Calculated properties

Hf3 S4 Se6 Ti2, point defect V_Ti^{×} (next to 4 S and 2 Se) in a sheet, 30-atom host supercell / rev-vdW-DF2 (remark: doubtful: the cell, or its vacuum, may be too small for this result) / work function φ: 6.24 eV
Al1 N1 Ti1 (100) surface (I-4m2, no. 119), 4.2 Å slab / HSE06 / work function φ: 3.28 eV